{"compound": "shorted MIM capacitor with a wurtzite Al0.67Sc0.33N(0001) dielectric and Mo(110) electrodes", "system": "8 cation planes thick, ordered alloy with zigzag chains of the rarer cation, bcc Mo strained to fit the film, single domain, with 1/3 F added for each outermost cation at its top interface, polarized toward the top interface, at the interface that the polarization points away from", "method": "r²SCAN+rVV10", "remark": "not checked against measurements", "areal density of contacts from the film's N to the electrode's Mo [per nm²]": 19.3, "shortest length of contacts from the film's N to the electrode's Mo [Å]": 2.06, "mean length of contacts from the film's N to the electrode's Mo [Å]": 2.33, "areal density of contacts from the film's Al to the electrode's Mo [per nm²]": 13.3, "shortest length of contacts from the film's Al to the electrode's Mo [Å]": 2.66, "mean length of contacts from the film's Al to the electrode's Mo [Å]": 2.92}